RPBE//r²SCAN+rVV10 predicts that the removal of one surface atom as GeCl2(g) on Ge(100)-(2×1):H (one H on each dimer atom) after adsorbing 1.6 HCl per nm² (1.28 nm² cell) (remark: not checked against measurements; a rebuilt layer, which a real surface needn't reach; an upper bound) has a minimum removal energy over the sites sampled, any ligands coming from the surface of 2.06 eV.

HSE06 on r²SCAN geometries predicts that a Zn atom (bonded to 4 O at 1.91 to 2.11 Å) in amorphous GaZnO_x (Ga/Zn = 2/1) (defect-free, quenched sample 7) (remark: such values missed their lab check; a learned potential made the glass) has a C_Q (e²qQ/h) of ⁶⁷Zn of 33.8 MHz.

TASK gives a near-interface O_i at the GaN(0001)/Al<sub>2</sub>SiO<sub>5</sub> interface (3.1 Å into the amorphous Al2SiO5 from interface 2, the N face, (000-1), of GaN against Al2SiO5, bonded to 1 Al + 1 O at charge +1, bonded to 1 Al + 1 Si at charge -2) (remark: one site in one model; one charge is only metastable; the glass itself may hold the carrier; the same calculation in HSE06 missed its lab check) a thermodynamic charge-state transition energy (+1/0) from the valence band top of GaN of -0.45 eV.

PBEsol ΔSCF on r²SCAN geometries predicts that the complex formed by a H interstitial defect and an Al dopant on a Si site in 4H-SiC (4H polytype, charge 0, on the Si site with 4 C at 1.88 to 1.89 Å, atom: Al with 1 H at 1.71 Å and 3 C at 1.90 to 1.94 Å, part of the defect) (remark: such values missed their lab check, which had only other elements) has an Al 2p XPS chemical shift vs. Al on the Si site (q = -1) of 1.20 eV.

HSE06 hybrid DFT gives the complex formed by a vacancy on the O sublattice and an In dopant on a Zn site in wurtzite ZnO (P6<sub>3</sub>mc, hexagonal) (net spin 0 μB at charge +3 and 1 μB at charge +2, in a metastable form at charge +2) (remark: one charge is never the lowest (negative U); the pair isn't bound at some charges; one vibration describes it poorly; such values missed their lab check) a Huang–Rhys factor S for relaxation in charge state +3 from the geometry of charge state +2 of 68, a ħΩ (charge +3, +3/+2 configuration coordinate) of 19 meV and a ħΩ (charge +2, +3/+2 configuration coordinate) of 14 meV.

rev-vdW-DF2 predicts that the band of the C-C stretch of CH3 bonded to C (mixed with the torsion of OH bonded to Si; the lower in wavenumber of 2 such; one mode per cell) at the reacting site after the step O-HfCl3* + tBuOH → O-HfCl2(OtBu)* + HCl (earlier: HfCl4 binds at O-H and loses Cl as HCl) on hydroxylated (101) face of α-cristobalite SiO<sub>2</sub> with 4.9 OH nm⁻² present as single silanols (1.6 nm² cell) (remark: not checked against measurements; the product may have lower forms) has an IR intensity per cell from the dynamic dipole normal to the surface of 0.4 km/mol.

r²SCAN+rVV10 on rescaled r²SCAN geometries gives an O interstitial defect in cubic NbC (niobium carbide) (Fm-3m, cubic) (another low site, O takes a site of C and pushes that atom out, O next to 6 Nb and 1 C, host C displaced off the lattice sites, 0.36 Å from the nearest ideal C site) (remark: not checked against measurements) a ΔE without ZPE vs. the lowest-energy r2SCAN site (O next to 6 Nb and 1 C, host C off-lattice) of 0.09 eV.

RPBE gives S-for-Cu substitution at the metastable form of the commensurate interface of Al-terminated θ-phase CuAl<sub>2</sub>(001) with N-terminated WC-structured TaN(0001) (one solute atom per 1.08 nm², matched at 3:15 surface cells, rotated by 15°, TaN strained by 0.1% and -3.7%) (remark: not checked against measurements; an idealized interface, with no sites tried inside the TaN; the clean interface may be only metastable; a lower structure may exist; the solute relaxes over 1 Å off that site) a segregation energy from its most stable form, off the lattice sites beside an empty Cu site, in bulk CuAl2 (negative if bound) (most stable site) of -1.43 eV.

PBEsol ΔSCF on r²SCAN+rVV10 geometries gives an O atom (bonded to C and Ti; accepting an H bond from N; one of 4 alike) of intact adsorbed Ti(OMe)4 on β-Si<sub>3</sub>N<sub>4</sub>(0001) termination carrying 6.0 NH<sub>2</sub> + 6.0 NH per nm² (coverage 0.67 per nm²) (remark: not checked against measurements) a core-level O 1s binding-energy shift (relative to O bonded to C and Ti in gaseous Ti(OMe)4) of -1.65 eV.

r²SCAN+rVV10 on rescaled r²SCAN geometries gives the bound B–vacancy pair, with the vacancy on the V site, in hexagonal VSi<sub>2</sub> (vanadium silicide) (P6<sub>2</sub>22, hexagonal) (B next to 4 Si and 3 V, including the vacancy's formation, B taken from B2H6 with release of H2, removed V referred to the pure element) (remark: not checked against measurements) an energy of solution ΔE<sub>sol</sub> (ZPE not included) of 4.29 eV and a solution energy with zero-point vibrational energy (ZPVE) evaluated at the r2SCAN level of 3.97 eV.

rev-vdW-DF2 gives the dissociation of adsorbed CH<sub>3</sub>CH(CH<sub>3</sub>)OH to adsorbed CH<sub>3</sub>CH(CH<sub>2</sub>)OH and H on Ir(111) with 3.1 preadsorbed acetylacetonate ligands per nm² (1.61 nm² cell, acac: acetylacetonate) (remark: this method missed its lab check on clean surfaces' barriers; the layer has a lower arrangement that the search missed; the layer rearranges into a higher form than its reference, and a lower one may exist; the search may have missed a lower arrangement of the layer) an energy barrier for the surface reaction from the adsorbed initial state of 1.38 eV and a transition-state energy referenced to the vapor-phase reactant of 0.86 eV.

harmonic transition-state theory on rev-vdW-DF2 predicts that the reaction CH2CHCH* + O* → CH2CCH* + OH* on Rh(100) (remark: this method missed its lab check on barriers) has a log10 of the forward rate constant in s⁻¹ at 200 °C, per site at unit coverages of 0.8, a log10 of the forward rate constant in s⁻¹ at 300 °C, per site at unit coverages of 2.9, a log10 of the forward rate constant in s⁻¹ at 400 °C, per site at unit coverages of 4.3 and a log10 of the site-normalized backward rate constant in s⁻¹ at unit coverages, 300 °C of 0.1.

RPBE//rev-vdW-DF2 gives Ta(CH<sub>3</sub>)(NH) adsorbed on (10-11)-oriented ε-TaN terminated by nitrogen atoms (remark: the same calculation in rev-vdW-DF2 missed its lab check) a formation energy relative to Ta(s), CH<sub>4</sub>(g), NH<sub>3</sub>(g) and H<sub>2</sub>(g) of -0.44 eV.

harmonic transition-state theory on rev-vdW-DF2 predicts that CH<sub>2</sub>CH(CH<sub>2</sub>)NC(CH<sub>3</sub>)NC(CH<sub>2</sub>)CH<sub>2</sub>* dissociation to CH<sub>3</sub>CNCH(CH<sub>2</sub>)CH<sub>2</sub>* + CH<sub>2</sub>C(CH<sub>2</sub>)N* on NiAl(100)-Al (remark: this method missed its lab check on barriers) has a log10 k<sub>fwd</sub> (s⁻¹) at 200 °C of 3.3, a log10 k<sub>fwd</sub> (s⁻¹) at 300 °C of 4.9, a log10 k<sub>fwd</sub> (s⁻¹) at 400 °C of 6.1 and a log10 of the site-normalized backward rate constant in s⁻¹ at unit coverages, 300 °C of -2.8.

HSE06 ΔSCF on r²SCAN geometries predicts that an O atom (neighbours Ga at 1.83 Å (which has 4 O), Ga at 1.86 Å (4 O), Zn at 2.03 Å (4 O)) in amorphous GaZnO_x (Ga/Zn = 1/1) (defect-free, quenched sample 6) (remark: not checked against measurements; a learned potential made the glass) has a ΔE<sub>B</sub>(O 1s) with respect to the pristine-film O average of -0.07 eV.

harmonic transition-state theory on rev-vdW-DF2 predicts that SiBrCH<sub>3</sub>* dissociation into CH<sub>3</sub>* and SiBr* on Mo(110) (remark: this method missed its lab check on barriers) has a log10 k<sub>fwd</sub> (s⁻¹) at 200 °C of 9.4, a log10 k<sub>fwd</sub> (s⁻¹) at 300 °C of 10.0 and a log10 k<sub>fwd</sub> (s⁻¹) at 400 °C of 10.5.

HSE06 hybrid DFT gives a Gd dopant on a B site in zinc-blende BN a highest stable defect charge state of 1 e and a lower end of the stable charge-state range of 0.00 e.

r²SCAN+rVV10//rev-vdW-DF2 gives the reaction CoCl2* + SiCl3* → CoCl* + SiCl4* on Co/Si-terminated CoSi2(110) (remark: the same calculation in rev-vdW-DF2 missed its lab check; the saddle is only one stage's, and another may be higher; a much lower path may exist; DFT didn't follow the whole path) a barrier height from the separately adsorbed reactants of 2.27 eV.

r²SCAN on PBEsol geometries gives Ge randomly substituted for Al in cubic intermetallic RuAl (Pm-3m, cubic) (6.1 per 100 lattice sites, or 12% of the Al sites) a g(E<sub>F</sub>), electronic density of states per atom at the Fermi level of 0.70 states/(eV atom).

PBEsol ΔSCF on r²SCAN+rVV10 geometries predicts that a Cl atom (bonded to Al) of intact adsorbed AlCl3 on AlN(0001), with three F for every four top Al atoms (coverage 1.00 per nm²) (remark: not checked against measurements; the slab has an unscreened polarization field; partly dissociated, with a bond stretched by over 18%; at best metastable, as a reacted form is lower; a bond of the surface opens) has a Cl 2p3/2 core-level shift (CLS) from the line of Cl bound to Al in gas-phase AlCl<sub>3</sub> of -1.15 eV.

r²SCAN+rVV10 on rev-vdW-DF2 geometries predicts that an ordered monolayer of the carboxylic acid C13H26O2 (R-COOH → RCOO* + H*, R = dodecyl, H* on a surface anion) on bare β-Ga2O3(010) (remark: not checked against measurements; the uncoated surface has a lower, rebuilt form; a small difference, which magnifies errors) has a grafting energy per additional molecule between grafting densities of 1.46 and 2.91 nm⁻² (negative = favourable) of -3.0 eV and a grafting energy per additional molecule between grafting densities of 2.91 and 4.37 nm⁻² (negative = favourable) of -3.3 eV.

RPBE//rev-vdW-DF2 gives the reaction Co(iPr-amd)2(g) + CH3OH(g) → Co(s) + 2 HiPr-amd(g) + HCHO(g) (HiPr-amd: N,N'-diisopropylacetamidine, iPr-amd: N,N'-diisopropylacetamidinate) (remark: this method missed its lab check, putting depositions too far uphill) a reaction energy (electronic) of -0.86 eV, a reaction free energy at 200 °C with each gas at 1 bar of -1.86 eV, a reaction free energy at 300 °C with each gas at 1 bar of -2.05 eV and a reaction free energy at 400 °C with each gas at 1 bar of -2.24 eV.

transition-state theory on r²SCAN+rVV10 gives the reaction O-H* + AlEt3 → O-AlEt2* + C2H6 (first ligand exchange) on amorphous InGaZnO4 with 6.9 OH per nm² (1.16 nm² cell) (remark: this method missed its lab check on barriers; one patch of a glass that a learned potential made) a log10(k/s⁻¹) from the adsorbed state at 100 °C of 8.0, a log10(k/s⁻¹) from the adsorbed state at 200 °C of 9.0, a log10(k/s⁻¹) from the adsorbed state at 300 °C of 9.6 and a log10(k/s⁻¹) from the adsorbed state at 400 °C of 10.0.

RPBE//rev-vdW-DF2 predicts that the reaction chd* → cyclo[CH2CHCHCHCHCH]* + H* on Ru(0001) precovered with 7.9 CO per nm² (1.02 nm² cell, chd: 1,3-cyclohexadiene) has a change in apparent activation energy relative to the clean surface, both measured from the gas phase of 2.16 eV.

LC-ωPBE-D3(BJ)/SMD//B3LYP-D4 gives F⁻-mediated splitting of Y(OH)<sub>2</sub>(H<sub>2</sub>O)-OY(OH)<sub>2</sub>(H<sub>2</sub>O) (Y<sub>2</sub>O<sub>3</sub> model cluster) at its Y–O bond under aqueous conditions (3 further explicit waters, etchant at 1 mol/L, a path on which the metal first binds the new group) (remark: this method missed its lab check; in ωB97M-V/SMD it lies below a neighboring minimum, so is no barrier from that side; includes the metal's uptake of water; the metal may hold too few waters; forms with a further bridge, which can be much lower, were left out) a G(TS2) − G(separated reactants) for Y–O bond breaking with H transfer at 25 °C of -39.9 kJ/mol.

r2SCAN meta-GGA gives an O atom (bonded to 1 Ga and 3 Zn at 1.94 to 2.24 Å) in amorphous In-Ga-Zn oxide (In:Ga:Zn = 2:1:3) (defect-free, quenched sample 5) (remark: such values missed their lab check; a learned potential made the glass) a C_Q (e²qQ/h) of ¹⁷O of 2.73 MHz and a quadrupole asymmetry parameter η of 0.07.

HSE06-D3(BJ) on r²SCAN+rVV10 geometries gives a H-MoTe<sub>2</sub> monolayer on polar monolayer Ga<sub>2</sub>Te<sub>3</sub> with the α-In<sub>2</sub>Se<sub>3</sub> structure (2×2 on √3×√3 cells, rotated by 30°, the polar layer strained to fit, the polar layer's dipole away from H-MoTe2, which lies on its sixfold side) (remark: not checked against measurements) a voltage of the top-side vacuum with respect to the bottom-side vacuum of -0.836 V.

PBEsol on rescaled r²SCAN geometries gives interstitial I in TiSi (Pnma) (most stable site, I taken from I2 gas) (remark: not checked against measurements; the lowest interstitial has a host atom off its site, which may take a high barrier to reach; in the undisturbed crystal it would dissolve less, bind to vacancies much more strongly and perhaps move faster; the small cell strains the interstitial, raising its energy) an energy of solution ΔE<sub>sol</sub> (ZPE not included) of 7.38 eV and a solution energy with zero-point vibrational energy (ZPVE) evaluated at the r2SCAN level of 7.40 eV.

r2SCAN meta-GGA predicts that Ge impurity in hexagonal WC (tungsten carbide) (P-6m2, hexagonal) (rich limits set by the pure elements or spontaneous vacancies, ignoring other compounds) (remark: not checked against measurements) has an equilibrium interstitial diffusion activation energy Q in the W-rich limit, measured from its lowest-energy site of 6.29 eV and an equilibrium interstitial diffusion activation energy Q in the C-rich limit, measured from its lowest-energy site of 5.83 eV.

LAK on r²SCAN geometries gives an In atom (bonded to 5 O; to 6 O without the defect; 2.48 Å from the defect) at an O vacancy holding one H (charge +1; as H on metal; the missing O was bonded to 4 In; nearest metals In at 2.0 Å, In at 2.3 Å, In at 2.4 Å, In at 2.5 Å and In at 3.3 Å) in amorphous InGaO_x (In/Ga = 2/1) (remark: such values missed their lab check, which had only other elements; a learned potential made the glass; includes a lasting rearrangement of the glass) a ¹¹⁵In C_Q of -219 MHz.

r²SCAN+rVV10 predicts that one HF molecule in amorphous GeO2 (at one cell's bottleneck, in a ring of 11 Ge and 11 O atoms, centred 2.02 Å from the nearest atom of the undisturbed glass, closest contact H to O 1.41 Å, at the transition state) (remark: a learned potential made the glass) has a total Bader charge of the molecule of -0.03 e, a molecular bond length d of 1.013 Å, a maximum host-atom displacement of 0.33 Å and a glass deformation energy E<sub>def</sub> of 0.64 eV.

HSE06 on r²SCAN+rVV10 geometries predicts that polar orthorhombic (Pca21) HfO2 with Nd on 6.25% of the cation sites and compensating vacancies on 1.56% of the O sites ((001) film at 0% biaxial strain, one quasi-random Hf30Nd2O63 cell, uniform polarization reversal with oxygen crossing the cation planes, through Pbcm) (remark: not checked against measurements) has a switching barrier E<sub>b</sub> of 182.8 meV per formula unit.